Calculated properties

formula & symmetry & system & theory & remark & result \\
\hline
clean Si(100)-p(2×2) with buckled dimers & - & O atom (bonded to Mo, and to Si of the surface; O-Mo 1.89 Å, O-surface Si 1.68 Å) of intact adsorbed MoO2Cl2, adsorption density 0.85 nm⁻² & r2SCAN on r2SCAN+rVV10 geometries & at best metastable, as a reacted form is lower & O Bader charge (ground state) -1.32 e \\
supported Zn_2 cluster on a single layer of MoTe$_{2}$ & - & most stable isomer lying flat on the surface & r2SCAN+rVV10 & - & shortest intracluster Zn–Zn distance 2.73 Å; nearest-neighbor distance to a surface Te atom 3.25 Å; net atomic charge summed over the cluster, Bader method 0.11 e; total Hirshfeld spin moment of the cluster 0.0 μB; cluster–support adhesion energy, E$_{adh}$ (gas-phase cluster fixed in the adsorbed geometry as reference, positive for binding) 0.60 eV \\
pristine (0001) facet of β-phase Si$_{3}$N$_{4}$ & - & C atom (bonded to 3 C and Ru) of intact adsorbed Ru(EtCp)2, adsorption density 0.67 nm⁻² & r2SCAN ΔSCF on r2SCAN+rVV10 geometries & not checked against measurements; the surface is metastable, as it has a lower form; partly dissociated, with a bond stretched by over 18%; less sure, as electrons probably drifted into a level that the hole pulls down & core-level C 1s binding-energy shift (relative to C bonded to 3 C and Ru in gaseous Ru(EtCp)2) 0.99 eV; final-state (screening) part of the C 1s shift (relative to C bonded to 3 C and Ru in gaseous Ru(EtCp)2) -1.25 eV \\
wurtzite-phase Al$_{0.67}$Sc$_{0.33}$N(0001) layer between two platinum (111) contacts held at the same potential & - & 8 cation planes thick, ordered alloy with zigzag chains of the rarer cation, fcc Pt strained to fit the film, abrupt single-domain model, polarized from bottom to top, with one added N atom in the bottom electrode, one per 55 Å², neutral cell & PBEsol on r2SCAN+rVV10 geometries & not checked against measurements & defect formation energy of the additional N, from N$_{2}$ at 0 K, without corrections 0.90 eV \\
beta-gallium oxide & C2/m & $\mathrm{Sn_{Ga}}$-$\mathrm{Mg_{Ga}}$ complex, charge +1, spin 1/2, on the Ga site with 6 O at a mean 2.00 Å and the Ga site with 6 O at a mean 2.00 Å, about C1 symmetry, nucleus: O with 2 Ga at 1.92 to 2.09 Å and 1 Mg at 2.12 Å, with the most spin & DD-PBE0 on HSE06 geometries & - & ¹⁷O isotropic hyperfine coupling constant -53.9 MHz; ¹⁷O anisotropic HFCC A$_{aniso}$ (A∥ = A$_{iso}$ + 2A_aniso) -131 MHz; ¹⁷O nuclear quadrupole coupling e²Qq/h -14.3 MHz; Voronoi atomic spin population ρ 0.886 electrons \\
intermediate of the gas-phase ligand exchange Cu(dmap)2 + SiH3N(CH3)2 → Cu(N(CH3)2)(dmap) + SiH3OCH(CH2N(CH3)2)(CH3) & - & doublet, with both the old and the new bonds; dmap: 1-dimethylamino-2-propoxide & ωB97X-D3(BJ) & - & Si-O internuclear distance for the bond formed in going from reactants to products 2.00 Å; Mayer bond order of the Si–O bond formed in the reaction 0.48 \\
initially bare 4H-SiC(11-20) after adsorption of 3.7 I per nm² & - & in-plane supercell area: 1.07 nm2 & rev-vdW-DF2//r2SCAN+rVV10 & r2SCAN+rVV10 missed its lab check on level shifts & shift of the vacuum level from the unmodified surface, relative to the potential deep in the slab -0.29 eV \\
MgZn$_{7}$Se$_{8}$ & F-43m & $\mathrm{Pb_{Zn}}$ center, chemically ordered alloy, 4b position with a first shell of 4 Se at a mean radius of 2.47 Å, each μ fixed at its elemental-phase value & r2SCAN with HSE06 band edges & not checked against measurements & defect formation energy E^f for a mid-gap Fermi level 1.65 eV; q minimizing the formation energy E$_{f}$(q) at E$_{F}$ = E$_{g}$/2 above the VBM 0.00 e \\
CO$_{2}$* → CO* + O* on Ni/Si-terminated NiSi(111) with 8.6 CO/nm² preadsorbed & - & periodic surface cell of 1.16 square nanometres & optB88-vdW//rev-vdW-DF2 & the same calculation in rev-vdW-DF2 missed its lab check on clean surfaces' barriers & change in transition-state energy from the clean surface, with both energies relative to the gas 0.35 eV \\
the intermediate in the aqueous cleavage of the Si-O bond of Si(CH2OH)(OH)2-OSiH3 (a cluster model of a low-k film or a silane's monolayer) by F⁻ & - & 3 further explicit waters, etchant at 1 mol/L, associative path; at this point: adduct & B3LYP-D4/C-PCM & - & Si–O(leaving group) distance 1.772 Å; new Si–F bond length 1.777 Å; ∠(new bond, bond to LG) 180 ° \\
S-substituted two-Si-backed N dangling bond in the interface region of Si$_{3}$N$_{4}$ on polar GaN surfaces & - & 2.7 Å from the Ga-face GaN (0001) interface (interface 1) into the amorphous Si$_{3}$N$_{4}$ & DFT-HSE06 & one site in one model & total spin magnetic moment (q = +2) 0.00 μB; minimum bond length at the S atom (S–N bond), charge state +2 1.739 Å; IAO charge of the S atom, charge state +2 0.11 e \\
clean CoSi$_{2}$(111) with the surface stacking sequence Si/Co/Si & - & surface Si atom (bonded to 3 Co and 2 Si, and to I and Hf of the adsorbate; level with the adsorbate-free surface's top heavy atom; one of 2 alike) beside intact adsorbed HfI4, adsorption density 0.91 nm⁻² & RPBE ΔSCF on r2SCAN+rVV10 geometries & its lab check passed, but had no case like this; at best metastable, as a reacted form is lower & E$_{B}$(Si 2p3/2) (E$_{F}$ = 0, calibrated to one experimental line) 99.17 eV; ΔBE(Si 2p3/2) vs. the substrate peak -0.32 eV \\
S-decorated O vacancy near the interface of amorphous Al$_{2}$O$_{3}$ on amorphous InGaZnO$_{4}$ & - & d$_{int}$ = 0.6 Å (in a-Al$_{2}$O$_{3}$, from interface #1) & DFT-HSE06 & one site in one model; its depth differs with its charge; this method missed its lab check & isotropic 33S hyperfine splitting constant of the atom bearing the most spin density, in the +5 charge state 16.7 MHz \\
thermal ALD of Mo5Si3 on Si-terminated Mo5Si3(110) from MoH2Cp2, then SiH3Cl & - & doses: 10 Pa for 2 s then 100 Pa for 10 s, with 5 s purges & a mean-field microkinetic model on r2SCAN+rVV10//rev-vdW-DF2 (worse than guessing on published processes) & this model missed its lab check; the model has no sink for the precursor's carbon, so any that stays limits growth; no growth of Mo5Si3, with solid C favoured; that may be false, as this functional puts deposition too far uphill & net Mo atom uptake per ALD cycle at 200 °C 0.00 atoms/nm²; net Si atom uptake per ALD cycle at 200 °C 0.00 atoms/nm²; net Mo atom uptake per ALD cycle at 300 °C 0.00 atoms/nm²; net Si atom uptake per ALD cycle at 300 °C 0.026 atoms/nm² \\
wurtzite gallium nitride & P6$_{3}$mc & $\mathrm{Mn_{Ga}}$-$\mathrm{In_{Ga}}$ complex, charge -1, spin 5/2, about Cs symmetry, nucleus: Ga with 4 N at 1.90 to 1.97 Å, 3.17 Å from the atom with the most spin & PBEsol on HSE06 geometries & the isotropic part lacks core polarization & isotropic hf interaction constant a of ⁶⁹Ga 10.8 MHz; anisotropic part (A∥ − a$_{iso}$)/2 of the ⁶⁹Ga hyperfine interaction 0.67 MHz \\
adsorbate-free Rh(111) & - & band of the up-and-down vibration of H bonded to three Rh (one mode per cell) at the reacting site before the step OMe* + H* → MeOH (earlier: MeOH dissociates at a bond to H), slab model with a cell area of 1.0 nm² & r2SCAN+rVV10 & such values missed their lab check in r2SCAN+rVV10 & ω$_{harm}$ 1146 cm^-1; harmonic frequency of the deuterated isotopologue (D replacing H) 812 cm^-1 \\
wurtzite aluminum nitride & P6$_{3}$mc & $\mathrm{H_{i}}$-$\mathrm{Ti_{Al}}$ complex, charge -1, spin 1/2, about Cs symmetry, nucleus: Ti with 1 H at 1.73 Å and 4 N at 1.99 to 2.13 Å, part of the defect and with the most spin & DFT-HSE06 & transition-metal guests' couplings missed their lab check; much of the isotropic part may be the PAW potential's error; the orbital term is left out, and may be large & ⁴⁷Ti hyperfine matrix eigenvalue with the smallest absolute value 8.68 MHz; intermediate-magnitude principal value of the ⁴⁷Ti hyperfine tensor 38.5 MHz; ⁴⁷Ti hyperfine matrix eigenvalue with the largest absolute value 62.7 MHz; core-polarization (CP) term of the ⁴⁷Ti contact hyperfine interaction 54.1 MHz \\
amorphous oxide of In and Ga in the atomic ratio 1:2 & - & O atom (bonded to 3 In and 1 Ga; 3.62 Å from the defect) at an O vacancy (charge +2; the missing O was bonded to 2 Ga; nearest metals Ga at 1.9 Å, Ga at 2.7 Å, Ga at 2.8 Å, In at 2.8 Å and Ga at 3.1 Å) & DFT-r2SCAN & such values missed their lab check; a learned potential made the glass; the sign means little, as η is near 1 & nuclear quadrupole coupling constant C_Q of ¹⁷O -2.17 MHz; EFG tensor asymmetry 0.96 \\
EtOH adsorbed on fluorinated α-Al2O3(0001), with 5.1 terminal F and 5.1 bridging F per nm² & - & molecular adsorption, coverage 0.73 nm⁻² & rev-vdW-DF2//r2SCAN+rVV10 & not checked against measurements; a bond of the surface opens & adsorption energy, defined as E(adsorbate/surface) − E(surface) − E(free adsorbate) -1.51 eV \\
baddeleyite-type hafnium oxide & - & $\mathrm{Zr_{Hf}}$-$\mathrm{La_{Hf}}$ complex, charge 0, spin 1/2, about C1 symmetry, nucleus: O with 2 Hf at 2.04 to 2.10 Å, 1 O at 2.09 Å and 1 La at 2.36 Å, with the most spin & DFT-HSE06 & - & ¹⁷O isotropic hyperfine coupling constant -56.5 MHz; ¹⁷O anisotropic HFCC A$_{aniso}$ (A∥ = A$_{iso}$ + 2A_aniso) -81.2 MHz; ¹⁷O nuclear quadrupole coupling e²Qq/h -8.20 MHz; asymmetry parameter of the electric-field-gradient (EFG) tensor 0.33; Voronoi atomic spin population ρ 0.489 electrons; s-projected spin magnetization within the atom's PAW sphere 0.010 electrons \\
heavily doped CdTe (F-43m) with 3.12% substitution of Te by Cl ([Cl] = 4.5×10²⁰ cm⁻³) & - & periodic doping, neutral charge state, lattice vectors held at pristine r2SCAN+rVV10 values, SOC off & TASK on r2SCAN geometries & not checked against measurements & electron Fermi energy (E$_{F}$ − E$_{c}$) from the unperturbed host band structure at the same carrier concentration 0.881 eV; N(E$_{F}$) of the undoped host with rigid bands filled to the same electron concentration 1.6e+21 per eV per cm³ \\
CdS & F-43m & cleavage on the (111) plane, cut between atomic planes 2.54 Å apart, with Cd outermost on one side and S on the other & DFT-r2SCAN & - & areal density of broken bonds 6.7 per nm²; longitudinal elastic constant normal to the plane 95 GPa \\
amorphous In-Zn oxide (In:Zn = 1:3) & - & O atom (bonded to 1 In and 3 Zn; 2.17 Å from the defect) at an O vacancy holding one H (charge +1; as H on metal; the missing O was bonded to 1 In and 3 Zn; nearest metals In at 1.8 Å, Zn at 2.1 Å, Zn at 2.2 Å, Zn at 2.2 Å and In at 3.3 Å) & DFT-r2SCAN & not checked against measurements; a learned potential made the glass; without the cell's charged background, about 0.2 eV higher per unit of positive charge; with the core hole its sign may differ & O 1s binding energy shift in the initial-state approximation, relative to the O mean in the pristine film -0.15 eV; initial-state O 1s core-level binding energy shift relative to the same atom in the defect-free structure 0.43 eV \\
Si3N4 on Si(001) & - & N atom (bonded to 3 Si at 1.65 to 1.78 Å; 2.8 Å from the defect's centre; 3.7 Å into the amorphous Si3N4 from the other interface) at an N vacancy (charge +1; 4.3 Å into the amorphous Si3N4 from the interface) in a stack & HSE06 ΔSCF & atoms' shifts narrowly missed their lab check; one small model of the interface & N 1s chemical shift relative to the same atom in the absence of the defect 1.42 eV \\
zinc-blende boron arsenide & - & $\mathrm{Li_{B}}$ center & DD-RSH-CAM & - & nearest-neighbor Li-B distance (charge state +1) 2.18 Å; displacement of Li from the lattice site in charge state +1 1.82 Å; nearest-neighbor Li-B distance (charge state 0) 2.19 Å; displacement of Li from the lattice site in charge state 0 1.78 Å; nearest-neighbor Li-As distance (charge state -1) 2.16 Å; displacement of Li from the lattice site in charge state -1 0.04 Å \\
Ga_i near the a-HfO$_{2}$/a-InGaZn$_{4}$O$_{7}$ interface & - & 1.0 Å into the amorphous InGaZn4O7 from interface 2, bonded to 5 O at charge +3 & DFT-HSE06 & one site in one model; shallow levels aren't counted; includes a wider rearrangement of the stack; the defect moves or rebonds away from this site & charge state stable throughout the band gap of amorphous InGaZn$_{4}$O$_{7}$ 3 e \\
unsupported 8-cation-layer Hf$_{0.5}$Zr$_{0.5}$O$_{2}$ (210) slab cleaved from the antipolar Pbca phase & - & hkl relative to a 10.0 Å × 5.2 Å × 5.1 Å cell, alternating Hf and Zr cation planes, each surface covered with 3 H$_{2}$O per 73 Å² cell & r2SCAN+rVV10 & not checked against measurements; sensitive to the arrangement of H; the k-mesh can miss a band edge & depth of the valence band maximum below the higher of the two surface vacuum levels 6.25 eV; ionization potential (IP) at the face with the lower vacuum level 6.18 eV; E$_{EA}$ on the high-vacuum-level side of the film 2.19 eV; lower-vacuum-level-side electron affinity 2.11 eV; computed band gap E$_{g}$ (counting any surface states) 4.07 eV \\
gaseous Mo(iPrCp)2H2 & - & name: dihydridobis(isopropylcyclopentadienyl)molybdenum & G0W0@ωB97X-D3(BJ)//ωB97X-D3(BJ) & not checked against measurements & IE of occupied level 19, numbered from the top with degenerate levels merged 15.3 eV; IE of occupied level 20, numbered from the top with degenerate levels merged 16.7 eV; IE of occupied level 21, numbered from the top with degenerate levels merged 17.5 eV; IE of occupied level 22, numbered from the top with degenerate levels merged 17.9 eV; IE of occupied level 23, numbered from the top with degenerate levels merged 19.5 eV; IE of occupied level 24, numbered from the top with degenerate levels merged 22.0 eV \\
CH$_{3}$CH$_{2}$I* → C$_{2}$H$_{5}$* + I* on Ru(0001) already carrying 9.8 × 10¹⁴ CO/cm² & - & periodic surface cell of 1.02 square nanometres & RPBE//rev-vdW-DF2 & not checked against measurements & ΔE$_{r}$ (each adsorbed species calculated separately) 0.04 eV \\
Al$_{2}$O$_{3}$ on In$_{0.5}$Ga$_{0.5}$As(001) (As-term.) & - & O vacancy (charge 0; 2.8 Å into the amorphous Al2O3 from the interface; nearest its centre are Al at 1.2 Å, Al at 1.8 Å and Al at 2.2 Å) in a stack & PBEsol on HSE06 geometries & atoms' shifts narrowly missed their lab check; one small model of the interface; the alloy is an ordered stand-in & change in O 1s binding energy on introducing the defect (initial-state model, single atom, lower in value of 2 kinds of site 2.7 Å from the defect centre) -0.23 eV; defect-induced initial-state O 1s binding-energy shift for one atom 2.7 Å from the defect center (higher-valued of 2 site types at that distance) 0.10 eV; defect-induced O 1s core-level binding-energy shift without final-state effects, for an individual atom 2.8 Å from the defect centre 0.10 eV; change in O 1s binding energy on introducing the defect (initial-state model, single atom, lower in value of 2 kinds of site 2.9 Å from the defect centre) -0.20 eV; defect-induced initial-state O 1s binding-energy shift for one atom 2.9 Å from the defect center (higher-valued of 2 site types at that distance) 0.27 eV; defect-induced Al 2p core-level binding-energy shift without final-state effects, for an individual atom 3.2 Å from the defect centre 0.04 eV \\
SiI$_{2}$N(CH$_{3}$)$_{2}$* → SiIN(CH$_{3}$)$_{2}$* + I* on the Si/Ti-terminated C54-TiSi$_{2}$(131) surface (lattice parameters a < b < c) & - & - & harmonic transition-state theory on rev-vdW-DF2 & this method missed its lab check on barriers; a bond is so stretched that an adsorbate may be little more than its pieces; no saddle was found on the path & log10 of the reverse rate constant in s⁻¹ at 300 °C, per site at unit coverages 1.6 \\
gaseous Zn(OH)2 & - & name: dihydroxozinc & binary-encounter-Bethe (BEB) theory on G0W0 levels//ωB97X-D3(BJ) & not checked against measurements & electron-impact ionization rate constant (Maxwellian EEDF, T$_{e}$ = 2 eV) 9.7e-17 m³/s; electron-impact ionization rate constant (Maxwellian EEDF, T$_{e}$ = 3 eV) 9.5e-16 m³/s; electron-impact ionization rate constant (Maxwellian EEDF, T$_{e}$ = 5 eV) 7e-15 m³/s; electron-impact ionization rate constant (Maxwellian EEDF, T$_{e}$ = 10 eV) 4e-14 m³/s \\